Task: estimate the DD-PBE0 on HSE06 geometries result for Ge_La in hexagonal La2O3 (charge 0, spin 1/2, about C3v symmetry, nucleus: La with 7 O at 2.36 to 2.76 Å, 3.91 Å from the atom with the most spin, mean of 6 alike) (remark: this charge is never the stable one; the isotropic part lacks core polarization).
Answer: isotropic HFCC for lanthanum-139 8.42 MHz and lanthanum-139 axial hyperfine parameter b (with A∥ = a + 2b) 1.25 MHz